Q: What does PBE+D3(BJ) give for Se (Pm-3m) (remark: doubtful)?
A: The energy difference ΔE with respect to the P3121 phase is 101.5 meV atom⁻¹.

Q: What does PBE+U give for rutile titania (P4_2/mnm)?
A: The energy difference ΔE with respect to the P3121 phase is -41.26 meV atom⁻¹.